First-principles data

With DFT-r2SCAN, we obtain for cobalt aluminum silicide (Co$_{3}$AlSi$_{5}$) (#44) a ΔH$_{f}$ of -0.38 eV atom⁻¹.
Calculations on rhodium (Rh) (#189) with DFT-r2SCAN yield a ΔH$_{f}$ of 0.23 eV atom⁻¹.
Calculations on tungsten telluride (W$_{2}$Te$_{3}$) (#12) with rev-vdW-DF2 yield a ΔH$_{f}$ of 0.03 eV atom⁻¹.
With DFT-r2SCAN, we obtain for molybdenum rhenium silicide (Mo$_{3}$ReSi$_{8}$) (#12) a ΔH$_{f}$ of -0.42 eV atom⁻¹.
Calculations on GaTi$_{4}$Ge$_{2}$SbO$_{16}$ (#51) with r2SCAN+rVV10 yield a ΔH$_{f}$ of -2.61 eV atom⁻¹.
Calculations on KBaScSiO$_{5}$ (#194) with DFT-r2SCAN yield a ΔH$_{f}$ of -3.15 eV atom⁻¹.
Calculations on Sr$_{3}$N$_{2}$H$_{4}$ (#166) with r2SCAN+rVV10 yield a ΔH$_{f}$ of -0.77 eV atom⁻¹.
With DFT-r2SCAN, we obtain for Ra$_{2}$ZnTeO$_{6}$ (#166) a ΔH$_{f}$ of -2.14 eV atom⁻¹.